When SrMg2P2 (space group P-3m1) is calculated with HSE06, the calculated band gap is 2.1 eV. We ran rVV10 on HfSSe7Sn3 (space group P3m1) (+2.4% (0001) biaxial strain) (remark: without LO-TO splitting) and found that its top optical phonon is 269 cm-1. When CuNbNi2 (space group P4/mmm) is calculated with PET-OMat-S (machine-learned potential), the energy of formation is 0.1 eV/atom. When AsGe2PRu4Sr2 (space group Amm2) (+2% biaxial strain parallel to (100), zero out-of-plane strain) is calculated with r²SCAN (remark: doubtful), the density of states within about 0.2 eV of the Fermi level is 0.432 states/eV per atom. We ran r²SCAN on AlV3 (space group P4/mmm) (-2.4% (100) biaxial strain) (remark: without LO-TO splitting) and found that its top optical phonon is 355 cm-1. When AlN3Sc2 (space group I4/mmm) is calculated with GW (G0W0@r2SCAN), the calculated smallest direct gap is 1.554 eV. We ran HSE06 on MoCuAl4 (space group I4/mmm) (on the lattice of TiCuAl4) and found that its density of states within about 0.2 eV of the Fermi level is 0.131 states/eV per atom. When CdHgSSe (space group Cc) is calculated with MACE-MPA-0+D3(BJ) (machine-learned potential), the bulk modulus is 50 GPa. When Be3CdSe7Zn3 (space group R3m) is calculated with PET-OMAD-S (machine-learned potential), the elastic constant C44 is 21.42 GPa, the Poisson's ratio (Hill average) is 0.311, the longitudinal speed of sound in a polycrystal is 4.488 km/s, the transverse speed of sound in a polycrystal is 2.350 km/s and the elastic Debye temperature is 284.9 K. We ran optB88-vdW on CoNiPt2Si2 (space group R3m) (+1.5% (0001) biaxial strain) and found that its calculated band gap is 0.0 eV. When CuGaMg4 (space group I422) (-1.5% (100) biaxial strain) is calculated with LDA, the density of states within about 0.2 eV of the Fermi level is 0.367 states/eV per atom and the mean in-plane stress, positive in tension is -1.025 GPa. When ZnBe4S2Se3 (space group Imm2) is calculated with r²SCAN, the density is 3.916 g/cm³, the mean distance to the nearest neighbour is 2.207 Å, the lattice constant a is 3.629 Å, the lattice constant b is 3.629 Å, the lattice constant c is 25.92 Å and the mean distance from the Zn site to its 4 nearest neighbours is 2.400 Å. We ran r²SCAN on FePdSc2 (space group P4/mmm) and found that its density is 6.440 g/cm³, its mean distance to the nearest neighbour is 2.732 Å, its lattice constant a is 3.193 Å, its lattice constant c is 6.377 Å and its mean distance from the Fe site to its 8 nearest neighbours is 2.699 Å. When CuAl (space group Pm-3m) (+2.4% biaxial strain in the (001) plane, other dimensions held) is calculated with EAM (force field), the energy relative to the unstrained cell is 27.16 meV/atom and the mean in-plane stress, positive in tension is 14.02 GPa. When PtAg3 (space group Pm-3m) (+1% uniaxial strain along [111]) is calculated with HSEsol (remark: without LO-TO splitting), the top optical phonon is 185 cm-1. When Zr3TiSe2Te6 (space group P2/m) (+2% biaxial strain in the (001) plane) is calculated with r2SCAN+D3(BJ) (remark: without LO-TO splitting), the top optical phonon is 238 cm-1.